DFT results

1. 2H graphite (carbon), (0001) plane strained biaxially by -1.2%: optB88-vdW strain-induced change in total energy 10.20 meV per atom, average of the two in-plane principal stresses (tension taken as positive) -15.70 GPa
2. rhombohedral AlBNAs (R3m), -1% strain applied along the [0001] axis: PET-OMAD-S+D3(BJ) (machine-learned potential) strain-induced change in total energy 1.147 meV per atom, σ (uniaxial, tension positive) -3.149 GPa